crystal	symmetry	system	method	remark	result
orthorhombic ordered Sn0.5Ge0.5	Fmmm	[100], [010] shear strain component = +1.2%	CHGNet 0.3.0 (machine-learned potential)	doubtful: it relaxed to a cell whose proportions differ from the given one's by over 8%	energy relative to the unstrained structure -1.873 meV atom⁻¹; shear stress -0.140 GPa
trigonal AlAsGaN	P3m1	(0001) in-plane biaxial strain of -3%	WC	doubtful: it includes the strain energy of another functional's geometry	energy relative to the unstrained structure 12.72 meV atom⁻¹
YVO4	I41/amd	-1.5% uniaxial strain along [110]	DFT (PBEsol)	-	energy relative to the unstrained structure 0.597 meV atom⁻¹; uniaxial normal stress (compression negative) -0.886 GPa
Cd3Hg2S2Te3	Cm	-3% biaxial strain in the (001) plane	Stillinger-Weber (force field)	-	energy relative to the unstrained structure 12.11 meV atom⁻¹; ⟨σ∥⟩ (tension positive) -2.170 GPa
tetragonal CaCu2O2	I4_1/amd	+1.6% strain applied along the [110] axis	DFT-LDA	-	energy relative to the unstrained structure 0.668 meV atom⁻¹; uniaxial normal stress (compression negative) 1.100 GPa
orthorhombic ordered In0.5Al0.5Sb	Pmn2_1	(100) in-plane biaxial strain of -1.5%	DFT (PBEsol)	-	energy relative to the unstrained structure 4.100 meV atom⁻¹; ⟨σ∥⟩ (tension positive) -1.372 GPa
tetragonal Au6PdPt	P4/mmm	(001) in-plane biaxial strain of -1.2%	EAM (force field)	-	energy relative to the unstrained structure 1.524 meV atom⁻¹; ⟨σ∥⟩ (tension positive) -1.278 GPa
rhombohedral Hg3Se2Te3Zn2	R3m	-2.4% strain applied along the [11-20] axis	DFT (PBE)	-	energy relative to the unstrained structure 2.182 meV atom⁻¹; uniaxial normal stress (compression negative) -0.964 GPa
BaCaVO4	I4mm	+3% biaxial strain in the (100) plane	PET-OMat-S (machine-learned potential)	-	energy relative to the unstrained structure 11.56 meV atom⁻¹; ⟨σ∥⟩ (tension positive) 4.134 GPa
orthorhombic Al7CoCu4Ir4	Cmm2	(100) in-plane biaxial strain of -0.75%	MACE-MPA-0 (machine-learned potential)	-	energy relative to the unstrained structure 1.606 meV atom⁻¹; ⟨σ∥⟩ (tension positive) -2.566 GPa
Ba2SrTi3O9	Pmm2	+2% uniaxial strain along [010]	MACE-MPA-0 (machine-learned potential)	-	energy relative to the unstrained structure 3.043 meV atom⁻¹; uniaxial normal stress (compression negative) 3.714 GPa
hexagonal GaInO6Y2	P-6m2	(0001) in-plane biaxial strain of +3%	PET-OMAD-S (machine-learned potential)	-	energy relative to the unstrained structure 14.54 meV atom⁻¹; ⟨σ∥⟩ (tension positive) 5.521 GPa
6H-silicon carbide	-	(11-20) in-plane biaxial strain of -1.2%	PET-OMat-S (machine-learned potential)	-	energy relative to the unstrained structure 5.196 meV atom⁻¹; ⟨σ∥⟩ (tension positive) -6.659 GPa
tetragonal C5HfNbTa3	I4mm	(100) in-plane biaxial strain of +1.5%	SevenNet-l3i5 (machine-learned potential)	-	energy relative to the unstrained structure 8.505 meV atom⁻¹; ⟨σ∥⟩ (tension positive) 7.733 GPa
trigonal ordered Ga0.75Al0.25As	P3m1	+3.6% strain applied along the [0001] axis	SevenNet-0+D3(BJ) (machine-learned potential)	-	energy relative to the unstrained structure 9.225 meV atom⁻¹; uniaxial normal stress (compression negative) 3.646 GPa
hexagonal ordered Hf0.5Zr0.5N	P-6m2	-2% strain applied along the [0001] axis	PET-MAD-S 1.6 (machine-learned potential)	-	energy relative to the unstrained structure 6.865 meV atom⁻¹; uniaxial normal stress (compression negative) -9.513 GPa
Ru3PtPdNi	Pmm2	+2% biaxial strain in the (001) plane	CHGNet 0.3.0 (machine-learned potential)	-	energy relative to the unstrained structure 10.01 meV atom⁻¹; ⟨σ∥⟩ (tension positive) 5.590 GPa
rock-salt niobium carbide	Fm-3m	(001) in-plane biaxial strain of -0.8%	MEAM (force field)	-	energy relative to the unstrained structure 2.849 meV atom⁻¹; ⟨σ∥⟩ (tension positive) -4.894 GPa
trigonal ordered Si0.5Ge0.5	P3m1	-1.5% strain applied along the [1-100] axis	GFN1-xTB (tight binding)	-	energy relative to the unstrained structure 1.765 meV atom⁻¹; uniaxial normal stress (compression negative) -1.625 GPa
PbSn5O6	P4mm	+1.5% biaxial strain in the (001) plane	rev-vdW-DF2	-	energy relative to the unstrained structure 3.557 meV atom⁻¹; ⟨σ∥⟩ (tension positive) 2.183 GPa
B2 ruthenium aluminide	Pm-3m	(001) in-plane biaxial strain of -1.5%	CHGNet 0.3.0 (machine-learned potential)	-	energy relative to the unstrained structure 4.209 meV atom⁻¹; ⟨σ∥⟩ (tension positive) -3.333 GPa
cubic ordered Ge0.125Sn0.875	P-43m	-0.8% strain applied along the [110] axis	GFN1-xTB (tight binding)	-	energy relative to the unstrained structure 0.378 meV atom⁻¹; uniaxial normal stress (compression negative) -0.438 GPa
Ga2Al2P3As	Amm2	-1.2% uniaxial strain along [010]	DFT-LDA	-	energy relative to the unstrained structure 1.236 meV atom⁻¹; uniaxial normal stress (compression negative) -1.626 GPa
orthorhombic Ag2GePbTe4	Ama2	(001) in-plane biaxial strain of -0.8%	r2SCAN meta-GGA	-	energy relative to the unstrained structure 0.674 meV atom⁻¹; ⟨σ∥⟩ (tension positive) -0.383 GPa